First-principles data

Ag2FeO3 (space group Cmc21)
functional: r2SCAN
E_f: -0.7 eV atom⁻¹

Nb3TiS6 (space group P6_322)
functional: PBE
E_f: -1.3 eV atom⁻¹

sodium potassium fluorosilicate (KNaSiF6) (space group F-43m)
functional: PBE
E_f: -3.1 eV atom⁻¹

RuCrCa2O6 (space group P2_1/m)
functional: r2SCAN
E_f: -2.4 eV atom⁻¹

MgAgSb (space group P-62m)
functional: r2SCAN
E_f: -0.2 eV atom⁻¹

Ta2LuRbO7 (space group I-4m2)
functional: HSE06
E_f: -3.0 eV atom⁻¹

V3SnN (space group R-3c)
functional: r2SCAN
E_f: -0.6 eV atom⁻¹

D1a Ni4W
functional: r2SCAN
E_f: -0.1 eV atom⁻¹